monoclinic La2Co2Al [C2/c] by r2SCAN -> formation energy from the elements -0.1 eV atom⁻¹
monoclinic Na2Li2ZrSe4 [C2/m] by r2SCAN -> formation energy from the elements -1.5 eV atom⁻¹
tetragonal MgPtGa5 [P4/mmm] by r2SCAN -> formation energy from the elements -0.3 eV atom⁻¹
rhombohedral NiPd12Au6 [R-3] by r2SCAN -> formation energy from the elements -0.1 eV atom⁻¹
orthorhombic La4ZnGe3 [Pmm2] by r2SCAN -> formation energy from the elements -0.8 eV atom⁻¹
orthorhombic ordered Na2ZnSn0.5Ge0.5 [Amm2] by r2SCAN -> formation energy from the elements -0.2 eV atom⁻¹
hexagonal SrLuSi4N7 [P63mc] by r2SCAN -> formation energy from the elements -1.5 eV atom⁻¹
tetragonal Ca2Pd4GaSn3 [P-4m2] by r2SCAN -> formation energy from the elements -0.7 eV atom⁻¹
hexagonal ordered Zr0.5Ti0.5As [P-6m2] by r2SCAN -> formation energy from the elements -1.2 eV atom⁻¹
orthorhombic Mg8RuIr2 [Immm] by r2SCAN -> formation energy from the elements -0.2 eV atom⁻¹
tetragonal Ba2RhAu3In4 [P-4m2] by r2SCAN -> formation energy from the elements -0.6 eV atom⁻¹
rhombohedral Y3Rh8Pd [R3m] by r2SCAN -> formation energy from the elements -0.6 eV atom⁻¹
tetragonal BaCuAuP [P4/nmm] by r2SCAN -> formation energy from the elements -0.7 eV atom⁻¹
monoclinic YbUSi2O7 [C2] by r2SCAN+U -> formation energy from the elements -3.4 eV atom⁻¹
Cr7Se8 [C2/m] by r2SCAN -> formation energy from the elements -0.8 eV atom⁻¹
monoclinic Zr3Ni4Al2 [C2/m] by r2SCAN -> formation energy from the elements -0.5 eV atom⁻¹